compound  symmetry  theory  reflectance at 450 nm [%]  reflectance at 550 nm [%]  reflectance at 633 nm [%]  reflectance at 650 nm [%]
YPd2Ge  Pnma, no. 62  DFT (r2SCAN)  45  53  54  54
Sr3Ti2NbO9  P-3m1  r2SCAN+U  12  9  6  5
YGaAl  C2/m  DFT (r2SCAN)  54  53  48  48
Ti4C2BiAs  P-6m2, no. 187  DFT (r2SCAN)  43  46  52  52
Sr2In3Sn2  C2/m, no. 12  DFT (r2SCAN)  63  60  59  58
Y3RhCu2  P4/mmm  DFT (r2SCAN)  37  41  48  50
ordered ZrAs0.75P0.25  R-3m, no. 166  DFT (r2SCAN)  42  40  40  41
CaPt2GaAl  I-4m2, no. 119  DFT (r2SCAN)  47  72  73  73